DFT results

[r2SCAN] Co4Ge (P213): formation enthalpy = 0.07 eV/atom